DFT results

Task: estimate the r²SCAN+D3(BJ) result for the (001) surface of Sc2S3 (space group Fddd) (21.8 Å film).
Answer: surface formation energy 0.78 J/m^2

Q: What does DFT (r2SCAN) give for the (11-20) surface of GeSi6C (space group R3m) (5.5 Å film)?
A: The surface formation energy is 1.27 J/m^2.

Q: What does PET-MAD-S 1.6 (machine-learned potential) give for the (100) surface plane of RuY2F2 (space group I4/mmm) (film thickness 3.5 Å)?
A: The surface formation energy is 1.05 J/m^2.

Q: What does vdW-DF3-opt2 give for the (11-20) surface plane of ordered Ga1.5Al0.5NP (space group R3m) (film thickness 8.8 Å) (remark: doubtful: it includes the strain energy of another functional's geometry)?
A: The surface formation energy is 0.66 J/m^2.

Q: What does SevenNet-0 (machine-learned potential) give for the (11-20) surface plane of Ni3Co (space group P-6m2) (film thickness 7.4 Å)?
A: The surface formation energy is 2.09 J/m^2.

Q: What does hybrid DFT (HSE06) give for the (001) surface plane of Nb5Se4 (space group I4/m) (film thickness 6.8 Å) (remark: doubtful: it includes the strain energy of another functional's geometry)?
A: The surface formation energy is 1.35 J/m^2.

Q: What does DFT (r2SCAN) give for the (100) surface plane of Mo6W3Nb2 (space group C2/m) (film thickness 14.2 Å)?
A: The surface formation energy is 3.20 J/m^2.

Task: estimate the DFT (r2SCAN) result for the (010) surface plane of Pb4CaS5 (space group Immm) (film thickness 8.8 Å).
Answer: surface formation energy 0.33 J/m^2

Task: estimate the PBEsol+SOC result for the (11-20) surface of Na3SmBr6 (space group R-3) (3.7 Å film).
Answer: surface formation energy 0.16 J/m^2

Task: estimate the HISS result for the (10-11) surface plane of AgAsO3 (space group R-3) (film thickness 12.4 Å) (remark: doubtful: it includes the strain energy of another functional's geometry).
Answer: surface formation energy 0.44 J/m^2

Q: What does DFT (r2SCAN) give for the (010) surface plane of PdV5 (space group C2/m) (film thickness 9.1 Å)?
A: The surface formation energy is 2.82 J/m^2.

Q: What does DFT (PBEsol) give for the (10-10) surface plane of Zn2Cd3MgS6 (space group P31m) (film thickness 17.9 Å)?
A: The surface formation energy is 0.38 J/m^2.

Q: What does DFT (PBEsol) give for the (010) surface of NaLiTe (space group Pnma) (11.4 Å film)?
A: The surface formation energy is 0.44 J/m^2.

Q: What does PET-OMat-S (machine-learned potential) give for the (100) surface of Cd4HgSe5 (space group I-4m2) (6.5 Å film)?
A: The surface formation energy is 0.26 J/m^2.

Task: estimate the DFT (PBEsol) result for the (100) surface plane of Ni5Co4 (space group I4/mmm) (film thickness 3.7 Å).
Answer: surface formation energy 2.79 J/m^2

Q: What does hybrid DFT (HSE06) give for the (100) surface plane of Cu2LaP2 (space group P4/nmm) (film thickness 6.3 Å) (remark: doubtful: it includes the strain energy of another functional's geometry)?
A: The surface formation energy is 0.91 J/m^2.

Task: estimate the r²SCAN+SOC result for the (010) surface of PdGaF6 (space group P-1) (7.5 Å film) (remark: doubtful: it includes the strain energy of another functional's geometry).
Answer: surface formation energy 0.54 J/m^2

Q: What does MS1 give for the (010) surface of ZrPdIn2 (space group Cmcm) (10.4 Å film) (remark: doubtful: it includes the strain energy of another functional's geometry)?
A: The surface formation energy is 1.17 J/m^2.

Q: What does hybrid DFT (HSE06) give for the (100) surface plane of GaIn2P2As (space group I-4m2) (film thickness 8.2 Å)?
A: The surface formation energy is 0.63 J/m^2.

Task: estimate the SevenNet-0+D3(BJ) (machine-learned potential) result for the (110) surface plane of K5H3F2 (space group C2/m) (film thickness 14.6 Å).
Answer: surface formation energy 0.54 J/m^2

Task: estimate the vdW-DF2 result for the (101) surface plane of InRh5Sc4 (space group P4/mmm) (film thickness 12.6 Å) (remark: doubtful: it includes the strain energy of another functional's geometry).
Answer: surface formation energy 1.76 J/m^2

Task: estimate the PET-MAD-S 1.6 (machine-learned potential) result for the (100) surface plane of Sn5Mg2 (space group P4/mbm) (film thickness 15.6 Å).
Answer: surface formation energy 0.50 J/m^2

Task: estimate the DFT (r2SCAN) result for the (10-10) surface plane of CuPt3Y2 (space group P6_3/mmc) (film thickness 9.4 Å).
Answer: surface formation energy 1.67 J/m^2

Task: estimate the WC result for the (11-20) surface plane of ordered LaAs0.5Sb0.5 (space group P6_3/mmc) (film thickness 6.6 Å) (remark: doubtful: it includes the strain energy of another functional's geometry).
Answer: surface formation energy 1.06 J/m^2